Computed values

At the r2SCAN level, Ti2NbTa2C5 in R3m (at 1.5 GPa) shows an electronic DOS in a window of about ±0.2 eV centered on the Fermi energy of 0.283 states/eV per atom.